Simulation summary

Ca₂BiSb (space group R3m); LDA (remark: doubtful: it includes the strain energy of another functional's geometry); formation energy from the elements -0.81 eV atom⁻¹
wurtz-stannite Ag₂CdSiS₄, Si-site Sn (Sn_Si), 1/4 substitution; HSE06; ΔE_sub 1.06 eV
Ga3Al4N7 (space group C2/m), Hg substituting for Al (site 2 of 2), 1 in 16; PBEsol (remark: doubtful: the moment doesn't fit the electron count, so bands are partly filled on this k-mesh); net spin magnetisation per cell 0.882 Bohr magnetons; maximum site-projected spin moment 0.139 Bohr magnetons
PtS (space group P42/mmc), Mo substituting for Pt, 12.5% Mo; r²SCAN; lattice parameter along the a axis 3.510 Å; cell length c 6.194 Å; mean distance between the dopant and its 4 nearest neighbours 2.451 Å; ΔV_atom/V_atom 2.175 %
TaFe₄Al₃ (space group P4/mmm); PET-OMat-S (machine-learned potential) (remark: without LO-TO splitting); maximum zone-center phonon frequency (no LO-TO splitting) 355 cm⁻¹
Cd₂ZnS₃ (space group P6₃mc); HSE12; calculated electronic band gap 2.71 eV
Ti₂Co₃Ge(101̄0) surface (space group P6₃/mmc), 4.2 Å thick; HSE06; work function φ 4.16 eV
InAl₃P₂Sb₂ (space group Cmm2); PBEsol; calculated largest energy gap near the Fermi level 0.498 eV; calculated HOMO-LUMO energy gap ΔEHL 0.498 eV
Al₄NAs₃ (space group C2), neutral As vacancy (V_As) (site 1 of 2), supercell size: 48 atoms, reference: pure elements; r²SCAN (remark: doubtful: it includes the strain energy of another functional's geometry); ΔEf 2.00 eV
ScNi₉In₂ (space group R3̄m), Sc-site Lu (Lu_Sc), 1/4 substitution; r²SCAN; near-Fermi-level density of states (DOS, window half-width ≈ 0.4 eV) 0.927 states/eV per atom; spin polarization around the Fermi energy -39.95 %; net spin magnetisation per cell 12.5 Bohr magnetons; maximum site-projected spin moment 0.474 Bohr magnetons
HfSTe, S-site Br (Br_S) in a sheet, 12.5% Br-doped; PBEsol; near-Fermi-level density of states (DOS, window half-width ≈ 0.4 eV) 0.255 states/eV per atom
PdAl₂ (space group Fm3̄m), Al-site Mo (Mo_Al), 1/32 substitution; LDA; near-Fermi-level density of states (DOS, window half-width ≈ 0.4 eV) 0.405 states/eV per atom
Zn3CdGe4N8 (space group P1); vdW-DF-C09 (remark: doubtful: it includes the strain energy of another functional's geometry); alloy formation enthalpy from the Pna21 parent compounds ZnGeN₂ and CdGeN₂ 15.18 meV atom⁻¹
Rh₂ZnGe (space group P4/mmm); PBEsol (remark: without LO-TO splitting); maximum zone-center phonon frequency (no LO-TO splitting) 235 cm⁻¹
AlB2-type HfB2 (space group P6/mmm), Ni substituting for Hf, 1 in 8; PBEsol; ΔE_sub 4.65 eV
Ta3Mo2 (space group I4/mmm), neutral H interstitial, 25-atom cell; r²SCAN; maximum host-atom displacement 0.054 Å